First-principles data

PET-OMAD-S (machine-learned potential) predicts that orthorhombic PtAuSn₈ [No. 21] (under biaxial strain of +2.4% in the (010) plane, other dimensions fixed) has a strain energy per atom of 11.61 meV atom⁻¹ and a mean in-plane stress σ∥ (positive = tensile) of 3.046 GPa.

GGA-PBE gives trigonal Pt₉Al₂Ge [No. 164] a density of states within about 0.4 eV of the Fermi energy of 0.461 states/eV per atom.

GGA-PBE gives tetragonal SrCaRu₂O₆ [No. 121] a ΔEf of -1.80 eV per atom.

GGA-PBEsol predicts that AgCuAl [Imm2] (at 6 GPa) has a d_max from Ag to its first coordination shell of 3.191 Å and a relative change in volume ΔV/V0 of -4.086 %.